We ran r2SCAN meta-GGA on Ga7NP6 (I-4m2) and found that its E_form is -0.4 eV per atom.
When SnSe2 (stannic selenide) (I4/mcm) is calculated with r2SCAN+rVV10, the E_form is -0.2 eV per atom. Experiment gives SnSe2 (P-3m1) a formation enthalpy of -125 kJ/mol (298 K).
When Pb4SO3 (P-43m) is calculated with MACE-MPA-0 (machine-learned potential), the mean atomic volume is 26 A^3/atom.
When Ge6S2SeTe3 (C2/m) is calculated with r2SCAN meta-GGA (remark: doubtful: the gap is so narrow that the bands may be inverted), the direction-averaged hole mass m_h (harmonic mean) is 0.027 m_0.
When GeSn3O8 (P2/m) is calculated with DFT (PBEsol), the lowest zone-center optical phonon frequency (negative if imaginary) is 108.4 cm⁻¹.
When MgV2ZrO6 (R3) (spins alternating (10-10) planes) is calculated with DFT (PBEsol), the density of states within about 0.4 eV of the Fermi energy is 0.536 states/eV per atom, the highest spin moment of any atom is 1.609 Bohr magnetons and the energy relative to the solution obtained from ferromagnetic initial spins is 30.91 meV per V atom.
When CoGa2Al6 (P-62m) is calculated with HSE06 hybrid DFT, the mean atomic volume is 16 A^3/atom.
When ZrNiGe (Pnma) (+3% uniaxial strain along [100], other dimensions held) is calculated with r2SCAN meta-GGA, the calculated energy gap is 0.0 eV.
When Ca3Ag2In (P4/mmm) is calculated with DFT (PBEsol), the E_form is -0.4 eV per atom.
We ran MACE-MPA-0+D3(BJ) (machine-learned potential) on LiLuNiPb (F-43m) and found that its mean atomic volume is 17 A^3/atom.
When InGaSSe (R3m) (-0.8% biaxial strain in the (0001) plane) is calculated with DFT-LDA, the E_strained − E_unstrained is 1.068 meV/atom and the half-trace of the in-plane stress tensor (compression negative) is -0.902 GPa.
When CuFe3PtNi (Pm) is calculated with MACE-MPA-0 (machine-learned potential), the bulk elastic modulus is 169 GPa.